DFT results

orthorhombic BaLaFeTiO6 (space group Pma2, #28) was studied in DFT-HSE06, where its mean atomic volume equals 12.3 Å³/atom.

monoclinic Cd2BeTe3 (space group P2_1/c, #14) was studied in r2SCAN+rVV10, where its theoretical density equals 5.53 g/cm3, its energy relative to the most stable decomposition products equals 53 meV/atom and its cohesive energy equals 2.79 eV/atom.

Within r2SCAN+rVV10, tetragonal Y4TaN5 (space group I4, #79) is found to have a B_0 of 171 GPa.

rhombohedral KBa14Bi6In6IO42 (space group R-3, #148) was studied in r2SCANh, where its mean atomic volume equals 15.2 Å³/atom.

A (10-1)-oriented surface of monoclinic Ta6Ga2Ge9As (space group C2, #5) was studied in DFT-r2SCAN, where its surface energy σ equals 1.52 J m⁻².

A (021)-oriented surface of orthorhombic Nb2Fe2CoSi (space group Cmcm, #63) was studied in DFT-r2SCAN, where its surface energy σ equals 2.75 J m⁻².

Within DFT-r2SCAN, the (110) surface of Li5AuO4 (space group C2/m) is found to have an IP of 4.37 eV.

Sc2NbN3 (space group I4/mmm) was studied in LAK, where its formation energy per atom equals -1.74 eV/atom.

Within r2SCAN+rVV10, Li4Bi3SbSe8 (space group R-3m) is found to have a total (electronic + ionic) dielectric constant ε_0 for screening of a point charge of 166.3.

cubic Sr4Ga6O13 (space group I-43m, #217) was studied in DFT-HSE06, where its magnetic moment per atom equals 0.00 μB per atom.

Within DFT-HSE06, orthorhombic NaBiO3 (sodium bismuthate) (space group Pnma, #62) is found to have a calculated smallest direct gap of 1.48 eV.

Mn3FeGe2 (space group Ibam) was studied in DFT-r2SCAN, where its mean atomic volume equals 14.6 Å³/atom.